First-principles data

According to HSE06+D3(BJ), a sheet of NbMo2S2Se4 (Cm) (2 layers) has an electron work function of 5.8 eV. At the WC level, a VNi2Al3(110) slab (P4/mmm) (5.9-Å-thick slab) (remark: doubtful) shows an average DOS within approximately ±0.2 eV of the Fermi level of 0.552 states/eV per atom and a spin polarization ratio near the Fermi energy of 19.24 %. At the HSE06 level, a RuBiSb(010) slab (P21/c) (13.6-Å-thick slab) shows a calculated electronic band gap of 0.4 eV. According to r2SCAN, Pb on the Mo site in B2 Mo0.5W0.5 (x_Pb = 12.5%) has a lattice parameter a of 3.186 Å, an average bond length at the dopant site (8 nearest neighbors) of 2.835 Å and a per-atom volume change ΔV/V0 of 2.633 %. According to r2SCAN, YSc2Hf3C3N3 (Cm) has a calculated electronic band gap of 0.0 eV. According to r2SCAN, the (010) surface of SrCa2Te3 (Immm) (6.4 Å film) has an EA of 2.5 eV. According to BEEF-vdW, a 2D slab of Mg2CoBr6 (P-31m) (2L) has an ionisation energy of 6.7 eV. At the r2SCAN level, neutral interstitial Cu in Ge3BiGaTe6 (Cm) (33-atom cell, μi = μi(pure element)) (remark: doubtful: it includes the strain energy of another functional's geometry) shows a defect formation enthalpy ΔHf of 0.6 eV.